Computed values

Task: estimate the r2SCAN+SOC result for ZrTa7C4 (space group P3m1) (remark: doubtful: it includes the strain energy of another functional's geometry).
Answer: excess enthalpy over a mechanical mixture of P-3m1 Zr2C and P-3m1 Ta2C 19.28 meV per atom